Calculated properties

Q: What does rev-vdW-DF2 give for RuO(OH) adsorbed on the Ru(0001) surface?
A: The shortest bond from adsorbate Ru to surface Ru is 2.35 angstrom, the shortest interfacial O–Ru bond, adsorbate O to surface Ru is 1.96 angstrom, the length of the longest Ru-O bond within the adsorbed species is 2.06 angstrom and the O–H bond distance in the adsorbate is 0.98 angstrom.